Calculated properties

PBEsol run on HfTi3 in P6_3/mmc, hexagonal, (0001) slab finished: surface energy = 2.08 J/m^2
r2SCAN run on Ca3Zn2Ge3 in Cmcm, orthorhombic, (131) slab finished: surface energy = 0.80 J/m^2
r2SCAN run on Ti4Mo2Si5 in Ibam, (011) surface finished: surface energy = 2.09 J/m^2
r2SCAN run on Hf2Pd2In in P4/mbm, tetragonal, (100) slab finished: surface energy = 1.74 J/m^2